DFT results

minrecordite C2CaO6Zn / r2SCAN shifted to the HSE06 gap / refractive index at 589 nm (across c) 1.76 / refractive index at 589 nm (along c) 1.57; vs experimental value: refractive index 1.75 (minrecordite, at 589 nm, in the basal plane), refractive index 1.55 (minrecordite, at 589 nm, along c)
KLa5S8 [No. 82] / r2SCAN shifted to the HSE06 gap / refractive index at 589 nm (across c) 2.71 / refractive index at 589 nm (along c) 2.73
F7RbSb2 [No. 14] / r2SCAN+rVV10 shifted to the HSE06 gap / refractive index at 589 nm (perpendicular to the bc plane) 1.62 / refractive index at 589 nm (along c) 1.65 / refractive index at 589 nm (along b) 1.67
La2N2Te2Zr [No. 139] / r2SCAN shifted to the HSE06 gap / refractive index at 589 nm (across c) 3.68 / refractive index at 589 nm (along c) 3.85
CoPdBr4 [C2/c] / r2SCAN+U+rVV10 shifted to the HSE06 gap / refractive index at 589 nm (at 18° from c) 2.08 / refractive index at 589 nm (along b) 2.44 / refractive index at 589 nm (at 12° from a) 2.56
Li4O6PdSb [No. 5] / r2SCAN shifted to the HSE06 gap / refractive index at 589 nm (nearly perpendicular to the ab plane) 2.11 / refractive index at 589 nm (at 8° from b) 2.26 / refractive index at 589 nm (at 7° from a) 2.36
BiLa3O4Se3 [No. 38] / r2SCAN shifted to the HSE06 gap+SOC / refractive index at 589 nm (along a) 4.31 / refractive index at 589 nm (along b) 2.68 / refractive index at 589 nm (along c) 2.56
C11H19ClNNbOSi [P-1] / r2SCAN+rVV10 shifted to the HSE06 gap / refractive index at 589 nm (at 51° from b) 1.71 / refractive index at 589 nm (at 40° from a) 1.74 / refractive index at 589 nm (at 40° from b) 1.88